DFT results

compound  symmetry  theory  result
orthorhombic Cu3 Rh1 Ti2  Fddd, No. 70  r²SCAN  plasma frequency 2.54 eV; rms Fermi velocity 2.17 ×10⁵ m/s; resistivity times mean free path 18.8 ×10⁻¹⁶ Ω m²; lowest plasma frequency 2.25 eV; highest plasma frequency 3.02 eV; resistivity times mean free path along best axis 14.0 ×10⁻¹⁶ Ω m²
tetragonal Al1 Y5 Zn4  P4/mmm, No. 123  r²SCAN  plasma frequency 3.46 eV; rms Fermi velocity 3.65 ×10⁵ m/s; resistivity times mean free path 17.3 ×10⁻¹⁶ Ω m²; lowest plasma frequency 3.02 eV; highest plasma frequency 3.66 eV; resistivity times mean free path along best axis 14.9 ×10⁻¹⁶ Ω m²
Cs2TlMnBr6  Fm-3m  r2SCAN+U+rVV10  plasma frequency 1.50 eV; rms Fermi velocity 4.33 ×10⁵ m/s; resistivity times mean free path 96.0 ×10⁻¹⁶ Ω m²
monoclinic C1 La3 Se2  C2/c, No. 15  r2SCAN+rVV10  plasma frequency 3.13 eV; rms Fermi velocity 5.33 ×10⁵ m/s; resistivity times mean free path 27.3 ×10⁻¹⁶ Ω m²; lowest plasma frequency 2.90 eV; highest plasma frequency 3.24 eV; resistivity times mean free path along best axis 25.2 ×10⁻¹⁶ Ω m²
TaPd6Pt  I4/mmm  r²SCAN  plasma frequency 3.71 eV; rms Fermi velocity 4.64 ×10⁵ m/s; resistivity times mean free path 18.1 ×10⁻¹⁶ Ω m²; lowest plasma frequency 3.38 eV; highest plasma frequency 3.86 eV; resistivity times mean free path along best axis 16.7 ×10⁻¹⁶ Ω m²
SrNi2Si  P63/mmc  r²SCAN  plasma frequency 5.41 eV; rms Fermi velocity 6.10 ×10⁵ m/s; resistivity times mean free path 10.7 ×10⁻¹⁶ Ω m²; lowest plasma frequency 1.49 eV; highest plasma frequency 6.54 eV; resistivity times mean free path along best axis 7.40 ×10⁻¹⁶ Ω m²
rhombohedral ordered ScSe0.5S0.5  R3m, No. 160  r²SCAN  plasma frequency 1.12 eV; rms Fermi velocity 2.71 ×10⁵ m/s; resistivity times mean free path 112 ×10⁻¹⁶ Ω m²; lowest plasma frequency 0.85 eV; highest plasma frequency 1.24 eV; resistivity times mean free path along best axis 93.0 ×10⁻¹⁶ Ω m²
orthorhombic Cr1 Nb6 Ru5  Cmmm, No. 65  r²SCAN  plasma frequency 3.78 eV; rms Fermi velocity 2.88 ×10⁵ m/s; resistivity times mean free path 11.2 ×10⁻¹⁶ Ω m²; lowest plasma frequency 2.98 eV; highest plasma frequency 4.25 eV; resistivity times mean free path along best axis 9.07 ×10⁻¹⁶ Ω m²
rhombohedral Pt1 Rh8 Y3  R-3m, No. 166  r²SCAN  plasma frequency 3.84 eV; rms Fermi velocity 3.66 ×10⁵ m/s; resistivity times mean free path 12.9 ×10⁻¹⁶ Ω m²; lowest plasma frequency 3.06 eV; highest plasma frequency 4.17 eV; resistivity times mean free path along best axis 11.3 ×10⁻¹⁶ Ω m²
MnAuAl  P63/mmc  r²SCAN  plasma frequency 3.72 eV; rms Fermi velocity 5.72 ×10⁵ m/s; resistivity times mean free path 21.7 ×10⁻¹⁶ Ω m²; lowest plasma frequency 3.25 eV; highest plasma frequency 4.52 eV; resistivity times mean free path along best axis 15.4 ×10⁻¹⁶ Ω m²
Co2Pd  P-3m1  r²SCAN  plasma frequency 6.60 eV; rms Fermi velocity 5.08 ×10⁵ m/s; resistivity times mean free path 7.29 ×10⁻¹⁶ Ω m²; lowest plasma frequency 5.64 eV; highest plasma frequency 7.03 eV; resistivity times mean free path along best axis 6.09 ×10⁻¹⁶ Ω m²
GaZr5S8  C2/m  r²SCAN  plasma frequency 1.84 eV; rms Fermi velocity 2.18 ×10⁵ m/s; resistivity times mean free path 34.5 ×10⁻¹⁶ Ω m²; lowest plasma frequency 1.15 eV; highest plasma frequency 2.59 eV; resistivity times mean free path along best axis 18.5 ×10⁻¹⁶ Ω m²